First-principles data

Task: estimate the rev-vdW-DF2 result for the band of the O-H stretch of weakly hydrogen-bonded OH bonded to Mg and Si (one mode per cell) at the reacting site after the step Mg-O-H* + HfCl4 → Mg-O-HfCl3* + HCl (earlier: MgCp2 binds at O-H and loses Cp as CpH, then H2O replaces the grafted group's Cp with OH, releasing CpH) on α-cristobalite SiO2(101) with 4.9 single silanols per nm² (1.6 nm² cell) (remark: the product may have lower forms).
Answer: mean bond length ⟨r⟩ of the stretching bonds 0.987 Å

Q: What does r2SCAN-D4//ωB97X-D3(BJ) give for the gas-phase dissociative ionization e⁻ + Mo(CO)4(py) → Mo(CO)3(py)⁺ + CO + 2 e⁻ (py: pyridine) (remark: not checked against measurements)?
A: The E_th (thermochemical, 0 K) is 8.72 eV.